Calculated properties

## intermetallic Li$_{2}$PdCu$_{9}$ in P$\bar{3}$m1
PET-OMat-S (machine-learned potential) results
transverse speed of sound in a polycrystal: 2.222 km/s
elastic Debye temperature: 322.7 K

## ordered WS$_{1.25}$Se$_{0.75}$ in Pm
rVV10 results
density: 7.784 g/cm³
mean distance to the nearest neighbour: 2.479 Å
lattice constant a: 5.929 Å
lattice constant b: 3.288 Å
lattice constant c: 12.40 Å
β of the conventional cell: 90.40 °

## intermetallic Y$_{2}$PdAuAl$_{4}$ in Amm2
OFR2 results
remark: doubtful: it includes the strain energy of another functional's geometry
energy of formation: -0.78 eV per atom

## CuAu-ordered AlGaN2 in P-4m2
HSE06+BSE results
refractive index at 589 nm with excitons: 2.253